First-principles data

DFT (r2SCAN) run on Si, substitutional Ta dopant (Ta_Si), net charge +1 e (remark: such values missed their lab check; one k-point can split like atoms by about 0.3 eV; the frozen core may make Si's shifts 10 to 20% too large) finished: ΔE_B(Si 2p) relative to the perfect crystal (initial state, mean of 3 atoms 2.5 Å from the defect centre) = 0.02 eV, initial-state Si 2p core-level shift ΔE_B with respect to the perfect crystal for the atom at 2.7 Å from the defect centre = 0.35 eV, ΔE_B(Si 2p) relative to the perfect crystal (initial state, mean of 3 atoms 3.2 Å from the defect centre) = 0.53 eV, ΔE_B(Si 2p) relative to the perfect crystal (initial state, mean of 3 atoms 3.8 Å from the defect centre) = 0.38 eV, ΔE_B(Si 2p) relative to the perfect crystal (initial state, mean of 5 atoms 4.1 Å from the defect centre) = 0.28 eV, ΔE_B(Si 2p) relative to the perfect crystal (initial state, mean of 3 atoms 5.4 Å from the defect centre) = 0.41 eV
DFT (r2SCAN) run on alpha-quartz SiO2, O self-interstitial paired with H at an interstitial site (O_i–H_i), net charge +1 e (remark: such values missed their lab check; the frozen core may make Si's shifts 10 to 20% too large) finished: ΔE_B(Si 2p) relative to the perfect crystal (initial state, mean of 2 atoms 2.7 Å from the defect centre) = 1.70 eV, initial-state Si 2p core-level shift ΔE_B with respect to the perfect crystal for the atom at 2.8 Å from the defect centre = 0.99 eV, initial-state Si 2p core-level shift ΔE_B with respect to the perfect crystal for the atom at 2.9 Å from the defect centre = 0.73 eV, initial-state Si 2p core-level shift ΔE_B with respect to the perfect crystal for the atom at 3.1 Å from the defect centre = 0.95 eV
DFT (r2SCAN) run on 4H-SiC, substitutional P impurity at the Si site paired with a substitutional F impurity at the C site (P_Si–F_C), 4H host, defect charge +2, C site (C–Si 4 × 1.89 Å) and Si site (Si–C 4 × 1.89–1.90 Å) (remark: such values missed their lab check) finished: initial-state Si 2p core-level shift ΔE_B with respect to the perfect crystal for the atom at 4.2 Å from the defect centre = 0.69 eV
DFT (r2SCAN) run on β-Si3N4, substitutional As impurity at the N site (As_N), q = 0, 3-fold coordinated N site, host N–Si bond lengths 1.73–1.74 Å (remark: such values missed their lab check; the frozen core may make Si's shifts 10 to 20% too large) finished: initial-state Si 2p core-level binding energy shift relative to the pristine crystal, averaged over 2 atoms at 2.2 Å from the defect center (lower value of 2 inequivalent site types at that distance) = -0.39 eV, initial-state Si 2p core-level binding energy shift relative to the pristine crystal for an atom 2.2 Å from the defect center (higher value of 2 inequivalent site types at that distance) = -0.14 eV, initial-state Si 2p core-level shift ΔE_B with respect to the perfect crystal for the atom at 2.9 Å from the defect centre = 0.16 eV, ΔE_B(Si 2p) relative to the perfect crystal (initial state, mean of 2 atoms 3.4 Å from the defect centre) = 0.11 eV, ΔE_B(Si 2p) relative to the perfect crystal (initial state, mean of 2 atoms 4.2 Å from the defect centre) = -0.18 eV